First-principles data

r2SCAN meta-GGA gives Ir-193 Mossbauer data on CsIrHF6 (space group #1) a Mössbauer quadrupole splitting of iridium of -4.98 mm/s, a zz component of the Ir electric-field-gradient tensor in its principal axis system of -30.0 ×10²¹ V/m² and a quadrupole asymmetry parameter for iridium of 0.69.
r2SCAN+SOC gives ZnInMoF6 (space group #149) a Mo orbital magnetic moment (spin quantization axis along c) of -0.075 Bohr magnetons and a m_orb(Mo) for M ∥ [1 −1 0] of -0.067 Bohr magnetons.
r2SCAN meta-GGA predicts that Ga3SiCN3 (space group #6) has a square root of the per-axis mean-square displacement (MSD) of Ga at 0 K of 0.035 angstrom, a square root of the per-axis mean-square displacement (MSD) of Si at 0 K of 0.039 angstrom, a square root of the per-axis mean-square displacement (MSD) of C at 0 K of 0.048 angstrom and a square root of the per-axis mean-square displacement (MSD) of N at 0 K of 0.048 angstrom.
r2SCAN meta-GGA predicts that Ti3RuIr2 (space group P4/mmm) has a zz component of the Ir electric-field-gradient tensor in its principal axis system of -1.18 ×10²¹ V/m² and a quadrupole asymmetry parameter for iridium of 0.00.
r2SCAN+rVV10 with HSE06 band edges gives monoclinic Bi2In4S9 (001) covered by rhombohedral Bi2Te3 (0001) a barrier height for holes going from the film to the substrate of 0.67 eV and a barrier height for electrons going from the substrate to the film of -1.42 eV.
r2SCAN+rVV10 with HSE06 band edges gives F on O's site in Rb5LiO2Te (space group P4/mmm) (remark: further charges may be stable) a transition level ε(0/+) measured from the VBM of 1.85 eV.
r2SCAN meta-GGA gives Sc5Ni2Au (space group #140) a modulus of the gold nuclear quadrupole coupling e²Qq/h of 87.0 MHz and a max. NQR freq. (Au) of 43.5 MHz.
r2SCAN meta-GGA predicts that Ba5Ge2As (space group #140) has a calculated electronic band gap of 0.12 eV.
r2SCAN meta-GGA predicts that Ir-193 Mossbauer data on WRh4Ir2 (space group #12) has a Mössbauer quadrupole splitting of iridium of 0.77 mm/s, a zz component of the Ir electric-field-gradient tensor in its principal axis system of 4.88 ×10²¹ V/m² and a quadrupole asymmetry parameter for iridium of 0.42.
r2SCAN+rVV10 predicts that Hg2TcBr8 (space group #12) has a net magnetization of 0.00 Bohr magnetons per atom.
r2SCAN+SOC predicts that Ti2Co3Pt3 (space group #47) has a Ti orbital magnetic moment (spin quantization axis along b) of -0.016 Bohr magnetons.
r2SCAN meta-GGA gives NbIr2Cu (space group #139) a modulus of the iridium nuclear quadrupole coupling e²Qq/h of 288 MHz and a max. NQR freq. (Ir) of 144 MHz.